First-principles data

- MgAu5Te in P4/mmm: r²SCAN states at Fermi level with spin-orbit coupling 0.40 per eV per atom
- monoclinic SnK₃F₇ in Cm: r²SCAN volume 17.0 Å³ per atom
- tetragonal FeMo₄V₅ in P4/mmm: r²SCAN (remark: metallic, and in good metals electrons carry most of the heat) bulk over shear modulus 2.77, longitudinal sound speed 6.17 km/s, transverse sound speed 3.04 km/s, mean sound speed 3.42 km/s, Debye temperature 422 K, minimum lattice thermal conductivity 1.2 W/(m K)
- orthorhombic SrSeO₄ in Cmce: r²SCAN mean Bader basin volume (Sr) 16.8 Å³, mean Bader basin volume (Se) 8.1 Å³, mean Bader basin volume (O) 17.2 Å³
- tetragonal ScBaSe₂F in P4/mmm: HSE06 computed band gap 1.81 eV
- cubic FeCu₆GeS₈ in F4̄3m: r²SCAN log moment slope with log volume 1.08, hydrostatic bulk modulus 84.8 GPa
- monoclinic PdBa₂PH in P2₁/m: r2SCAN+rVV10 mean Bader basin volume (Ba) 29.0 Å³, mean Bader basin volume (Pd) 22.7 Å³, mean Bader basin volume (P) 32.8 Å³, mean Bader basin volume (H) 11.4 Å³
- tetragonal Rh₆FeMo in P4/mmm: r²SCAN magnetic moment 0.00 μB per atom
- Li2EuYF8 in I-4: r²SCAN mean Bader charge (Li) 0.92 e, mean Bader charge (Eu) 2.32 e, mean Bader charge (Y) 2.41 e, mean Bader charge (F) -0.82 e
- Mn2ZrGe4O12 in P4/nbm: r2SCAN+U largest spin moment within a sphere 4.22 μB, mean spin splitting in the top 1 eV of filled states 0.008 eV, mean spin splitting in the bottom 1 eV of empty states 0.017 eV, best other order less best altermagnet 0.5 meV per magnetic atom
- orthorhombic IrLa in Pnma: r²SCAN interband ε2 (0.5 eV) 26, interband ε2 (0.75 eV) 38, interband ε2 (1 eV) 42, interband ε2 (1.25 eV) 37, interband ε2 (1.5 eV) 39, interband ε2 (2 eV) 33
- manaksite (MnNaKSi₄O₁₀): r2SCAN+U elastic constant (C44) 31.6 GPa, elastic constant (C55) 29.4 GPa, elastic constant (C66) 30.5 GPa, elastic constant (C14) -1.6 GPa, elastic constant (C15) 4.1 GPa, elastic constant (C16) -10.5 GPa